crystal	symmetry	system	theory	result
K2HgO2	I4/mmm	-	BLYP	E_form -1.3 eV per atom
GeSb2SeTe3	-	nanosheet	r²SCAN	computed max. energy gap near E_F 0.793 eV; computed energy of the lowest unoccupied state relative to the highest occupied state 0.793 eV